Within HSE06, Mg on Al's site next to Mg on Al's site in alpha-Al2O3 in R-3c (charge +1, spin 3/2, about C1 symmetry, nucleus: Mg with 6 O at 1.94 to 2.18 Å, part of the defect, 1.99 Å from the atom with the most spin) (remark: the ground state is unsure; the isotropic part lacks core polarization) is found to have a smallest-magnitude principal value of the ²⁵Mg hyperfine tensor of 1.46 MHz, a ²⁵Mg A-tensor eigenvalue ranked second by absolute value of 2.23 MHz and a largest-magnitude principal value of the ²⁵Mg hyperfine tensor of 2.57 MHz.